compound	symmetry	experiment	method	result
C₆H₂₀CuMnO₁₆	P1̄	-	r2SCAN+U+rVV10 shifted to the HSE06 gap	index of refraction at 589 nm for light polarized 43° from the c-axis 1.48; refractive index n at 41° from [100] (λ = 589 nm) 1.61; 589 nm refractive index along an indicatrix axis inclined at 41° to b 1.66
Rb₂AmTe₃O₁₂	R3̄m	-	r2SCAN shifted to the HSE06 gap	n(E ⊥ c) at 589 nm 1.84; c-axis refractive index at 589 nm 1.94
NiAuF₆	R3̄	-	r2SCAN+U shifted to the HSE06 gap	n(E ⊥ c) at 589 nm 2.19; c-axis refractive index at 589 nm 2.32
Cs2TiBr4F2	C2/m	-	r2SCAN+rVV10 shifted to the HSE06 gap	index of refraction at 589 nm for light polarized 51° from the c-axis 1.76; refractive index n at 38° from [100] (λ = 589 nm) 2.05; refractive index for 589 nm light polarised parallel to the b-axis 2.08
antimony oxysulfide	C2/m	refractive index = 2.74 (kermesite, at 589 nm, middle principal value)	r2SCAN+rVV10 shifted to the HSE06 gap	refractive index n at 3° from [100] (λ = 589 nm) 3.13; refractive index at 589 nm nearly normal to the ab plane 3.35; refractive index for 589 nm light polarised parallel to the b-axis 3.58
K₃Mn(CO₃)(PO₄)	P2₁/m	-	r2SCAN+U shifted to the HSE06 gap	refractive index for 589 nm light polarised parallel to the b-axis 1.56; n(589 nm) for E ⊥ bc 1.61; c-axis refractive index at 589 nm 1.63
BaFeN₂	Cmce	-	r2SCAN shifted to the HSE06 gap	refractive index for 589 nm light polarised parallel to the a-axis 3.29; refractive index for 589 nm light polarised parallel to the b-axis 3.20; c-axis refractive index at 589 nm 3.43
C₆H₁₄N₂O₉	C2/c	-	r2SCAN+rVV10 shifted to the HSE06 gap	refractive index at 589 nm nearly normal to the bc plane 1.43; refractive index for 589 nm light polarised parallel to the b-axis 1.56; index of refraction at 589 nm for light polarized 5° from the c-axis 1.67
Rb₄(O₂)₂Cl	P2/m	-	r2SCAN+rVV10 shifted to the HSE06 gap	refractive index for 589 nm light polarised parallel to the b-axis 1.50; index of refraction at 589 nm for light polarized 6° from the c-axis 1.55; refractive index at 589 nm nearly normal to the bc plane 1.63
Co2P2O7	C2/c	-	r2SCAN+U shifted to the HSE06 gap	index of refraction at 589 nm for light polarized 32° from the c-axis 1.69; refractive index n at 49° from [100] (λ = 589 nm) 1.72; refractive index for 589 nm light polarised parallel to the b-axis 1.75
Tl₃HoI₆	C2	-	r2SCAN+rVV10 shifted to the HSE06 gap	index of refraction at 589 nm for light polarized 35° from the c-axis 2.25; refractive index n at 12° from [100] (λ = 589 nm) 2.35; refractive index for 589 nm light polarised parallel to the b-axis 2.38
Tl3Mn2Cl7	I4/mmm	-	r2SCAN+U+rVV10 shifted to the HSE06 gap	n(E ⊥ c) at 589 nm 2.01; c-axis refractive index at 589 nm 2.04
C₂₁H₁₅BrN₂S	P1̄	-	r2SCAN+rVV10 shifted to the HSE06 gap	refractive index n at 20° from [100] (λ = 589 nm) 1.77; 589 nm refractive index along an indicatrix axis inclined at 23° to b 1.99; index of refraction at 589 nm for light polarized 27° from the c-axis 2.45
RaScAtO6	P312	-	r2SCAN shifted to the HSE06 gap	n(E ⊥ c) at 589 nm 2.05; c-axis refractive index at 589 nm 1.93
Bi2O3	P-3m1	Bi2O3 (P21/c): refractive index = 2.45 (at 589 nm); Bi2O3 (monoclinic, P21/c): refractive index = 2.45 (at 589 nm, only one index listed)	r2SCAN shifted to the HSE06 gap	n(E ⊥ c) at 589 nm 2.94; c-axis refractive index at 589 nm 2.90
Ba₅WN₅	C2/m	-	r2SCAN+rVV10 shifted to the HSE06 gap	index of refraction at 589 nm for light polarized 50° from the c-axis 2.39; refractive index for 589 nm light polarised parallel to the b-axis 2.41; refractive index n at 29° from [100] (λ = 589 nm) 2.63
CoAuF₅	C2/c	-	r2SCAN+U shifted to the HSE06 gap	refractive index at 589 nm nearly normal to the ab plane 1.65; refractive index for 589 nm light polarised parallel to the b-axis 2.50; refractive index n at 6° from [100] (λ = 589 nm) 2.66
BaSrCa2Sb2O	I4mm	-	r2SCAN+rVV10 shifted to the HSE06 gap	n(E ⊥ c) at 589 nm 3.12; c-axis refractive index at 589 nm 3.13
Fe₂ZrF₈	C2/m	-	r2SCAN+U shifted to the HSE06 gap	index of refraction at 589 nm for light polarized 7° from the c-axis 1.54; refractive index at 589 nm nearly normal to the bc plane 1.57; refractive index for 589 nm light polarised parallel to the b-axis 1.58
K2ThI2Br4	I4/mmm	-	r2SCAN+rVV10 shifted to the HSE06 gap	n(E ⊥ c) at 589 nm 1.89; c-axis refractive index at 589 nm 1.93
Y₄Hf₃O₁₂	P1̄	-	r2SCAN shifted to the HSE06 gap	589 nm refractive index along an indicatrix axis inclined at 51° to b 1.98; refractive index n at 32° from [100] (λ = 589 nm) 2.01; 589 nm refractive index along an indicatrix axis inclined at 41° to b 2.01
Cu₂InO₄	I4₁/a	-	r2SCAN shifted to the HSE06 gap	n(E ⊥ c) at 589 nm 2.84; c-axis refractive index at 589 nm 3.56
Ba3NpO6	C2/m	-	r2SCAN shifted to the HSE06 gap	refractive index for 589 nm light polarised parallel to the b-axis 1.97; refractive index n at 5° from [100] (λ = 589 nm) 1.98; refractive index at 589 nm nearly normal to the ab plane 2.00
Sr₃FeN₃	Cmcm	-	r2SCAN shifted to the HSE06 gap	refractive index for 589 nm light polarised parallel to the a-axis 2.31; refractive index for 589 nm light polarised parallel to the b-axis 2.34; c-axis refractive index at 589 nm 2.52